Computed values

DFT-r2SCAN run on silicon-doped P6₃mc GaN with 2.08% substitution on the gallium sublattice (9.2×10²⁰ dopant atoms/cm³), periodic dopants in charge state q = 0, undoped lattice parameters from r2SCAN (remark: not checked against measurements) finished: change in the Fermi level's height above the CBM on including SOC (rigid bands of the undoped host filled with as many electrons) = 0.000 eV
DFT-r2SCAN run on amorphous form of InGaZnO4, In atom (bonded to 6 O; 3.74 Å from the defect) at an O vacancy (charge +2; the missing O was bonded to 1 In, 1 Ga and 2 Zn; nearest metals Zn at 2.2 Å, Zn at 2.4 Å, In at 2.4 Å, Ga at 3.0 Å and In at 3.6 Å) (remark: not checked against measurements; a learned potential made the glass; includes a lasting rearrangement of the glass; without the cell's charged background, about 0.2 eV higher per unit of positive charge; with the core hole its sign may differ) finished: initial-state chemical shift of the In 1s binding energy from its mean in the defect-free film = -0.47 eV, initial-state In 1s core-level shift (CLS) from the same atom's binding energy in the pristine structure = -0.21 eV
DFT-r2SCAN run on amorphous In-Ga-Zn-O (In:Ga:Zn = 1:1:4), Zn atom (bonded to 4 O; 2.63 Å from the defect) at interstitial H (charge -1; as a hydroxyl; nearest metals Zn at 2.5 Å, Zn at 2.5 Å, Zn at 2.5 Å, Zn at 2.6 Å and Zn at 3.1 Å) (remark: not checked against measurements; a learned potential made the glass; metals trap two of the electrons, and in HSE06 such forms are almost never as stable as charge +1; without the cell's charged background, about 0.2 eV higher per unit of positive charge; with the core hole its sign may differ) finished: initial-state chemical shift of the Zn 1s binding energy from its mean in the defect-free film = -0.14 eV, initial-state Zn 1s core-level shift (CLS) from the same atom's binding energy in the pristine structure = -0.05 eV
ωB97X-D3(BJ) run on gas-phase reaction MoCl5 + Si(OCH3)(OSiH3)3 → Mo(CH3O)Cl4 + SiCl(OSiH3)3, second reactant: a molecular model of a methoxy group; surface modeled: silica finished: r(Mo–O) for the bond formed in the first product = 1.76 Å, Mayer bond order of the new Mo-O bond in the first product = 1.16, Hirshfeld atomic charge of molybdenum in product 1 = 0.72 e, Si-Cl distance (new bond, second product) = 2.06 Å, Mayer bond index for the Si-Cl bond formed in the second product = 1.12, Hirshfeld partial charge on Si at the reaction center of the second product = 0.57 e
RPBE//rev-vdW-DF2 run on the reaction MoH2(cyclo[CCHCHCHCH])(Cp)* → MoH2(Cp)* + cyclo[CCHCHCHCH]* on Si-terminated Mo3Si(110) finished: intrinsic activation energy of the surface step, from the adsorbed reactant = 0.67 eV
HSE06 on r²SCAN+rVV10 geometries run on 8-formula-unit perovskite SrTiO3 cell containing 1 Zn and 2 Nb in place of Ti atoms, stress-free P1 structure, lowest-energy arrangement identified (remark: not checked against measurements; functionals give different space groups) finished: computed bandgap energy = 3.02 eV
rev-vdW-DF2//r²SCAN+rVV10 run on F adsorbed on clean diamond C(100)-2×1 with unbuckled dimers, 7.9 atoms/nm², 1.01 nm² surface cell (remark: r2SCAN+rVV10 missed its lab check on level shifts; r2SCAN+rVV10's magnetism here may be an artefact) finished: vacuum level shift relative to the unmodified surface, referenced to the electrostatic potential deep in the slab = 0.87 eV
ωB97M-V//ωB97X-D3(BJ) run on gas-phase abstraction Ni(tmeda)Cl2 + CH3 → Ni(tmeda)Cl + CH3Cl, tmeda: tetramethylethylenediamine (remark: this method missed its lab check on activation energies; spin-contaminated; a far lower saddle may exist) finished: H(TS) − H(separated reactants) at 298 K on the doublet (S = 1/2) surface = 66.8 kJ mol⁻¹